Calculated properties

Crystal & Case & Functional & Remark & Result \\
\hline
amorphous InGaZnO4 & In atom (with a share of the trapped electrons; neighbours O at 2.21 and 2.41 Å; nearest metal Zn at 3.42 Å; 3.1 Å from the defect) at interstitial H (charge -1; as a hydroxyl; nearest metals Ga at 2.4 Å, In at 2.5 Å, In at 2.7 Å, In at 2.9 Å and In at 3.1 Å) & HSE06 on r2SCAN geometries & such values missed their lab check, which had only other elements; a learned potential made the glass; metals trap two of the electrons, and in HSE06 such forms are almost never as stable as charge +1; includes a lasting rearrangement of the glass & ¹¹⁵In nuclear quadrupole coupling constant (C_Q) -312 MHz; asymmetry parameter η of the electric field gradient tensor 0.55 \\
non-crystalline In–Ga–Zn oxide with [In]:[Ga]:[Zn] = 4:1:1 & In atom (with a share of the trapped electrons; neighbours O at 2.12, 2.14, 2.23 and 2.33 Å; nearest metal Zn at 2.57 Å; 2.33 Å from the defect) at interstitial H (charge -1; as a hydroxyl; nearest metals In at 2.3 Å, Zn at 2.4 Å, In at 2.6 Å, In at 2.7 Å and In at 3.4 Å) & r2SCAN & such values missed their lab check, which had only other elements; a learned potential made the glass; it may ionize in a larger cell; metals trap two of the electrons, and in HSE06 such forms are almost never as stable as charge +1; includes a lasting rearrangement of the glass & ¹¹⁵In nuclear quadrupole coupling constant (C_Q) -211 MHz; asymmetry parameter η of the electric field gradient tensor 0.74 \\
non-crystalline In–Ga–Zn oxide with [In]:[Ga]:[Zn] = 4:2:3 & In atom (bonded to 6 O at 2.10 to 2.43 Å), defect-free, quenched sample 2 & r2SCAN with semicore states & such values missed their lab check, which had only other elements; a learned potential made the glass; the sign means little, as η is near 1 & ¹¹⁵In nuclear quadrupole coupling constant (C_Q) 270 MHz \\
amorphous indium zinc oxide with an atomic In:Zn ratio of 2:1 & In atom (bonded to 5 O at 2.09 to 2.19 Å), defect-free, quenched sample 1 & HSE06 on r2SCAN geometries & such values missed their lab check, which had only other elements; a learned potential made the glass; the sign means little, as η is near 1 & ¹¹⁵In nuclear quadrupole coupling constant (C_Q) -257 MHz \\